1. IrPd8 [I4/mmm], (001) surface, 3.9 Å film: vdW-DF2 work function Φ 5.5 eV
2. HfNb3CN2(010) slab [Imm2], thickness t = 11.1 Å: HSE06 work function Φ 3.2 eV
3. CsCuAs(010) slab [C2/m], thickness t = 6.2 Å: r2SCAN electron affinity χ 2.9 eV
4. Cs2PbGeSb2 [Cm]: revTPSS (remark: doubtful: it includes the strain energy of another functional's geometry) enthalpy of formation -0.3 eV/atom
5. Hf4C3N, (110) slab, ≈11-Å-thick layer, film plane {100} in the underlying cubic frame: EV93 work function Φ 2.7 eV
6. Ca2SF2(10-11) slab [P-3m1], thickness t = 9.0 Å: HISS theoretical minimum direct energy gap 1.961 eV
7. TiVMo2N4(11-20) slab [P3m1], thickness t = 7.0 Å: HSE06 theoretical electronic band gap 0.0 eV
8. Ti3Pd3SiGe2 [P-62m]: RPA@r²SCAN enthalpy of formation -0.8 eV/atom
9. LaCo2GeN [Cmcm]: HSE06 (remark: doubtful: the cell isn't fully relaxed) theoretical electronic band gap 0.0 eV
10. Hf3Pd3Zn2 [P6_3/mcm], point defect Li_Pd, substituted fraction x = 1/12: r2SCAN D(E) averaged from about 0.4 eV below to about 0.4 eV above EF 0.587 states/eV per atom
11. Lu2PdCu [Pmc2_1]: HSE06 enthalpy of formation -0.7 eV/atom
12. Cs2SnCl4Br2 [I4/mmm], point defect Te_Cl, substituted fraction x = 1/16: HSE06 a-axis lattice constant 7.783 angstrom, lattice parameter c 10.70 angstrom, average distance from the impurity site to its closest neighbour 2.779 angstrom, relative variation of the volume per atom 1.831 %
13. Y2ZnAl(110) slab [Fm-3m], thickness t = 12.6 Å: mBEEF (remark: doubtful: it includes the strain energy of another functional's geometry) specific surface energy 1.2 J m-2
14. HfZr3Al2C2 [P3m1], point defect F_C (next to 6 Zr), substituted fraction x = 1/8: PBEsol substitution energy -1.4 eV
15. V7Co6 [R-3m], (10-11) surface, 11.9 Å film: vdW-DF2 theoretical electronic band gap 0.0 eV
16. ZrBr2 [R-3], (10-11) surface, 14.5 Å film: HSE06 E_vac − E_VBM 5.0 eV
17. CsRbK2Ca4Sb4 [I4mm]: HSEsol (remark: doubtful: it includes the strain energy of another functional's geometry) formation energy referenced to the P4mm phases of RbKCa2Sb2 and CsKCa2Sb2 0.219 meV atom⁻¹
18. NiGe2 [Fm-3m], neutral point defect Ge_Ni, 24-atom simulation cell: r2SCAN D(E) averaged from about 0.4 eV below to about 0.4 eV above EF 0.358 states/eV per atom
19. HfTaSeTe3 [Pm]: r²SCAN+rVV10 a-axis lattice constant 6.533 angstrom, unit-cell edge length b 3.764 angstrom, lattice parameter c 6.720 angstrom, ρ 8.254 g/cm³, mean NN distance 2.719 angstrom, average bond length from Te to its 3 closest atoms 2.832 angstrom
20. Ti4IrAu(110) slab [P4/mmm], thickness t = 4.3 Å: r²SCAN+SOC D(E) averaged from about 0.2 eV below to about 0.2 eV above EF 1.565 states/eV per atom
21. NpOSe [P4/nmm]: SOGGA (remark: doubtful) D(E) averaged from about 0.2 eV below to about 0.2 eV above EF 2.030 states/eV per atom, spin polarization around the Fermi energy 99.69 %
22. Sc2RuSn(110) slab [P4/mmm], thickness t = 9.1 Å: HSE06 (remark: doubtful: it includes the strain energy of another functional's geometry) specific surface energy 1.5 J m-2
23. SrNi2Ge [P63/mmc], neutral Ni-on-Ge antisite, 32-atom cell, from the pure elements: HSE06 (remark: doubtful: it includes the strain energy of another functional's geometry) defect formation energy 2.0 eV
24. CaTiF6 [R-3], point defect In_Ti, substituted fraction x = 1/4: HSE06 (remark: doubtful) net μ_spin per cell 1 μ_B